## InGaZnO$_4$ in the amorphous phase, O atom (bonded to 1 Ga and 2 Zn; to 2 Ga and 1 Zn without the defect; 2.40 Å from the defect) at an O vacancy (charge +2; the missing O was bonded to 1 In, 1 Ga and 2 Zn; nearest metals Zn at 2.2 Å, Zn at 2.4 Å, In at 2.4 Å, Ga at 3.0 Å and In at 3.6 Å)
HSE06 on r2SCAN geometries results
remark: such values missed their lab check; a learned potential made the glass; includes a lasting rearrangement of the glass
¹⁷O C_Q: 5.66 MHz

## surface-hydroxylated α-Al$_2$O$_3$(0001) with bridge-bonded OH at an areal density of 15.3 nm⁻², band of the antisymmetric Si-C stretch of CH3 bonded to Si (mixed with the rock of CH3 bonded to Si; 2 modes per cell) at the reacting site after the step O-H* + SiMe3(NMe2) → O-SiMe3* + HNMe2, cell covering 1.4 square nanometres
DFT (PBEsol) results
remark: not checked against measurements; the product may have lower forms; rough, from few k-points
per-cell infrared absorption intensity summed over x and y in the surface plane: 5.6 km/mol

## ZrO$_2$:Ga (Pca2₁, 6.25% cation-site substitution, 1.56% of O sites vacant for charge balance), fully relaxed, one Zr$_{30}$Ga$_2$O$_{63}$ SQS, uniform shift-across (SA) switching path through Pbcm, O passing through the cation planes
r2SCAN+rVV10 results
remark: this method missed its lab check; real films switch at far lower fields
intrinsic E$_c$ from the steepest slope of the path (forward): 14.5 MV/cm
intrinsic switching field from the maximum slope of the energy path, backward: 12.5 MV/cm

## C$_2$H$_5$-covered Al-terminated RuAl(100), 1.07 nm² of surface per periodic cell
rev-vdW-DF2 results
work function at a coverage of 4.7 per nm²: 4.18 eV
average QTAIM (Bader) charge per adsorbate at 4.7 nm⁻²: -0.76 e
work function at a coverage of 5.6 per nm²: 4.29 eV
average QTAIM (Bader) charge per adsorbate at 5.6 nm⁻²: -0.75 e
work function at a coverage of 6.5 per nm²: 4.37 eV
average QTAIM (Bader) charge per adsorbate at 6.5 nm⁻²: -0.74 e

## Co(C$_5$H$_7$O$_2$)(H$_2$O)$_4$⁺ (aq), octahedral, quartet, ligand bound by 2 carbonyl O; ligand, in any protonation state: acetylacetonate
ωB97M-V/SMD//B3LYP-D4 with no outer waters results
partial charge on Co from IAO population analysis: 1.41 e
intrinsic atomic orbital charge on the acetylacetonate ligand: -0.74 e
average H2O ligand charge (IAO): 0.08 e
highest IAO charge on any H atom: 0.432 e
N$_α$ − N$_β$ on Co: 2.78

## reaction Sn(OH)$_3$-OSn(OH)$_2$CH$_3$ + HCl (aqueous Sn–O cleavage, tin-oxo resist cluster model), route starting with metal binding of the new group, in 1 M pre-associated etchant with 3 extra explicit solvent waters
r2SCAN-D4/SMD//B3LYP-D4 results
remark: this method missed its lab check; the change with temperature is unreliable; the metal has fewer neighbors than in many solids, so may react far more easily than its film; the metal may hold too few waters; ωB97M-V's barriers on metals are below measured ones; forms with a further bridge, which can be much lower, were left out
per-bond log10 TST rate (rate in s⁻¹) for 1 M preassociated etchant at T = 80 °C: 8.2

## atomic O adsorbed on hydroxylated bixbyite Y2O3(111), with 3.1 bridging OH per nm², coverage of 0.52 nm⁻²
HSE06-D3//r2SCAN+rVV10 results
remark: not checked against measurements; a bond of the surface opens
binding energy to the surface (negative if bound): -2.84 eV
adsorption energy relative to ½ O$_2$: -0.13 eV

## amorphous MoO$_3$ with an OH density of 4.1 nm⁻², as a model of native Mo oxide, reaction Hf(NMe2)4 → Hf(NMe2)3* + NMe2* (Hf(NMe2)4 = tetrakis(dimethylamido)hafnium) at a full inhibitor layer of ethanol (bound by EtOH + OH* → C2H5O* + H2O; 3.4 per nm²), less one molecule per cell,, cell footprint 1.46 nm²
r2SCAN+rVV10 results
remark: not checked against measurements; a structure isn't fully relaxed; from a constrained structure, not a true saddle; one patch of a glass that a learned potential made
transition-state energy relative to the adsorbed state: 0.54 eV

## CoAl (Pm$\bar{3}$m), suspended 1.31 nm diameter [110]-oriented nanowire, 48 atoms per unit cell, composition Al$_{24}$Co$_{24}$, T = 300 K, transport along the wire axis
RPBE on rescaled PBEsol geometries results
remark: not checked against measurements; the k-mesh may miscount a channel
ballistic Landauer conductance at μ − E$_F$ = -0.2 eV: 7.70 G₀
ballistic Landauer conductance at μ − E$_F$ = -0.1 eV: 6.94 G₀
ballistic Landauer conductance at μ − E$_F$ = +0.1 eV: 7.45 G₀
ballistic Landauer conductance at μ − E$_F$ = +0.2 eV: 8.40 G₀

## the gas-phase reaction ZnH(SH) → ZnH + SH
ωB97M(2)//PBE0-D3(BJ) results
remark: not checked against measurements
DH_298 (bond dissociation enthalpy): 364.3 kJ/mol

## the gas-phase dissociation Hf(OEt)⁺ → Hf + OEt⁺ (rearranged)
ωB97M-V//ωB97X-D3(BJ) results
remark: not checked against measurements; an atom's spin-orbit lowering may be too small
0 K dissociation energy: 5.39 eV

## reaction H2* → 2 H* on Si-terminated tetragonal MoSi2(112) precovered with 12.1 Si per nm², 1.24 nm² of surface per periodic cell
RPBE//rev-vdW-DF2 results
remark: the surface itself rearranges; the layer rearranges into a lower form than its reference; it binds differently on the clean surface
E$_{TS}$(covered) − E$_{TS}$(clean), both relative to the gas phase: 0.03 eV

## a 5-layer stack of MoS2 in AbA CaC BcB CaC AbA stacking, sites lettered from the bottom, anions in capitals
DFT-LDA results
remark: not checked against measurements
absolute VBM position (referenced to the vacuum above): -5.510 eV
CBM vs. vacuum (top surface): -4.704 eV

## one Li adatom on free-standing graphene with a V2(H)4 divacancy, i.e. one H bonded to each of the 4 rim atoms
rev-vdW-DF2 on r2SCAN+rVV10 geometries results
remark: not checked against measurements
activation energy for penetration of the sheet from the site where it lands: 0.59 eV

## the reaction SiN* → N* + Si* on Rh(211)
RPBE//rev-vdW-DF2 results
barrier height from the adsorbed reactant to the transition state: 0.72 eV

## reaction C$_2$F$_3$Br(g) → CFBrCF(g) + F(g), parent molecule: bromotrifluoroethylene
PBE0-D3(BJ)//ωB97X-D3(BJ) results
remark: not checked against measurements
0 K bond dissociation energy: 5.31 eV